Simulation summary

Al5P2AsSb2 (R3m) by LDA (remark: doubtful: it includes the strain energy of another functional's geometry) → ΔEf -0.3 eV per atom
intermetallic W2NiAl3 (R-3m), under uniaxial strain of -1.5% in the [0001] direction by r2SCAN → density of states within about 0.2 eV of the Fermi energy 0.384 states/eV per atom, strain-induced change in total energy 4.295 meV per atom, uniaxial stress σ (positive in tension) -6.781 GPa
Ga4NAs3 (Amm2) by r2SCAN-L → density of states within about 0.2 eV of the Fermi energy 0.118 states/eV per atom
TiRhIr2Al8 (P4/mmm) by HSE12s → computed VBM–CBM gap 0.0 eV
As1 P1 Rh3 (I2_12_12_1) by HSE06 → density of states within about 0.4 eV of the Fermi energy 0.340 states/eV per atom, max. Γ phonon freq. (computed cell) 412.7 1/cm
Ni2SiO4 (Fd-3m), -1.5% biaxial strain in the (111) plane by PET-OMat-S (machine-learned potential) → strain-induced change in total energy 5.110 meV per atom, mean in-plane normal stress in the tension-positive convention -5.732 GPa
MgCdPd3Si (R3m) by r2SCAN (remark: without LO-TO splitting) → ω_max(Γ) 352 1/cm
intermetallic CdHfZn4 (P6/mmm) by PBEsol → mean atomic volume 16 Å³ per atom
Ba4PbTeSe4 (I4/m) by PBEsol → ΔEf -1.7 eV per atom
Ge1 Pd1 Pt1 Si1 (Pmc2_1) by r2SCAN → D_calc 10.67 g/cm3, mean distance to the closest neighbouring atom 2.435 Å, lattice constant a 3.600 Å, b-axis length 6.122 Å, c-axis length 5.682 Å, average of the 10 shortest interatomic distances from the Pd site 2.704 Å
Y3LiAl2 (P4/mmm) by HSE06 → bulk modulus B 48 GPa
Sc3In3Al2N8 (P2/m), -1% uniaxial strain along [010] by r2SCAN → εs 52
Al1 N1 O2 Zn2 (Cmc2_1) by LDA → mean atomic volume 11 Å³ per atom
intermetallic TaAuPtNi (I-4m2) by r2SCAN+rVV10 → mean atomic volume 15 Å³ per atom
intermetallic SrHfPt2 (Cmmm) by OFR2 → mean atomic volume 21 Å³ per atom
Al2InGaAsSb3 (Amm2) by PBEsol → VRH shear modulus G 26.84 GPa, aggregate Young's modulus Y (VRH) 68.63 GPa, Poisson's ratio (Hill) 0.279, hardness (Vickers, empirical estimate) 4.053 GPa, polycrystalline longitudinal sound velocity 4.223 km s⁻¹, transverse wave speed cT in a polycrystalline solid 2.340 km s⁻¹